Simulation summary

CH3C(CH2)O adsorbed on TiN(100) exposing both N and Ti atoms was studied in rev-vdW-DF2 (remark: this method missed its lab check), where its formation energy referenced to gas-phase CH4, H2O and H2 equals 1.72 eV.
the gas-phase dissociation Zn(allyl)⁺ → Zn + allyl⁺ was studied in ωB97M-V//ωB97X-D3(BJ) (remark: not checked against measurements), where its ΔE of dissociation at 0 K equals 1.03 eV.
H2O2 adsorbed on bare C54-TiSi2(001) (coverage 0.64 per nm², intact) was studied in r²SCAN+rVV10 (remark: the thin slab distorts; the surface is metastable, as it has a lower form; at best metastable, as a reacted form is lower in r2SCAN+rVV10), where its q_ads (Bader, net) equals -0.13 e and its adsorbate-induced work-function shift, Δφ equals 0.08 eV.
Within RPBE//rev-vdW-DF2, adsorbed MoO2Cl2 + adsorbed Si → adsorbed MoO2Cl + adsorbed SiCl on Si-terminated tetragonal MoSi2(112) (remark: this method puts whole depositions too far uphill; the surface itself rearranges) is found to have a reaction energy with each species adsorbed separately of -0.73 eV.